Calculated properties

Crystal  Space group  Case  Theory  Remark  Result
Fe7Co5PtNi  P4mm  -  EAM (force field)  -  volume 11.5 Å³ per atom
Ag2ZnSnS4  P-42c  -  DFT-r2SCAN  -  mean electron effective mass 0.15 electron masses
LaMoN3  P21/m  -  DFT-PBEsol  -  mean electron effective mass 0.86 electron masses
ZrScNi7  Cm  -  DFT-r2SCAN  -  mean distance from the Ni site to its first shell of neighbours 2.538 Å
PbSi5Ge6  P3m1  -  DFT-r2SCAN  -  volume 22.8 Å³ per atom
Ca2Cu2BiSb  P-4m2  -  DFT-PBEsol  -  bulk modulus 59 GPa
CuNbS3  R-3  -  DFT-PBEsol  -  formation energy -0.72 eV per atom
C10H8Cl2CuI2N2  P-1  +1.5% strain along the [100] axis, no transverse cell relaxation  r2SCAN-L  -  net magnetic moment 0.04 μB per atom
CePt4In  F-43m  biaxial ε_∥ = -2%, (001) plane  DFT-r2SCAN  -  energy relative to the unstrained cell 11.22 meV/atom; mean in-plane stress, positive in tension -5.000 GPa
HfZrSe3Te  Pm  -  r2SCAN+rVV10  doubtful: the gap is so narrow that the bands may be crossed or inverted  theoretical band gap 0.08 eV
Ga5Al2P3Sb4  R3m  -  SevenNet-0 (machine-learned potential)  -  formation energy -0.25 eV per atom
Ti2WAl2  C2/m  (001) plane strained biaxially by +2.4%, remaining dimensions unchanged  optB88-vdW  -  theoretical band gap 0.00 eV
Mn2SnGe  I4mm  (001) plane strained biaxially by +3%, remaining dimensions unchanged  r2SCAN-L  -  theoretical band gap 0.00 eV
MgPd4O8  R-3m  -  MACE-MPA-0 (machine-learned potential)  -  volume 13.0 Å³ per atom
TiAg  Imma  -  DFT-PBEsol  -  density of states within about 0.4 eV of the Fermi level 1.362 states/eV per atom; spin polarisation near the Fermi level -0.34 %; largest spin moment on one atom 0.394 μB; energy relative to the R-3m order 7.930 meV/atom
Pb3V2O7  I4/mmm  -  DFT-PBEsol  -  density of states within about 0.4 eV of the Fermi level 0.344 states/eV per atom; spin polarisation near the Fermi level 5.14 %; largest spin moment on one atom 0.125 μB
Cr2Hf2C3  R3m  biaxial ε_∥ = +1%, (10-10) plane  PET-OMat-S (machine-learned potential)  -  volume 11.7 Å³ per atom
Pt2PdMn3  P3m1  FM state  DFT-PBEsol  -  net magnetic moment 1.57 μB per atom
VNi7  Fm-3m  -  OFR2  -  net magnetic moment 0.24 μB per atom
C2Cl4N3P  Cmcm  -  r2SCAN+D4  -  volume 19.4 Å³ per atom
Ca5PdAg4  P4/mmm  -  r2SCAN+SOC  -  density of states within about 0.2 eV of the Fermi level 0.576 states/eV per atom
Sc3SbSe2Te4  Pm  -  HSE06+D3  -  theoretical smallest direct gap 1.269 eV; median energy of the optical transitions 4.056 eV
Rb2ZnF2I2  I4/mmm  -  DFT-r2SCAN  doubtful  hole mass (harmonic mean over directions) 1.153 m_e
BeCdSe2  I-42d  -  PET-MAD-S 1.6 (machine-learned potential)  -  shear modulus (Hill average) 30.42 GPa; Young's modulus (Hill average) 78.22 GPa; elastic constant C11 92.95 GPa; elastic constant C12 48.10 GPa; elastic constant C13 47.56 GPa; elastic constant C33 77.41 GPa